formula & space group & method & result \\
\hline
tapiolite-(Mn) (manganese(II) tantalate) & - & HSE06 hybrid DFT & sizes of the largest moments within atomic spheres (Mn) 4.21 μB \\
Ag2NiF4 & Pbam, No. 55 & HSE06 hybrid DFT & sizes of the largest moments within atomic spheres (Ni) 1.75 μB \\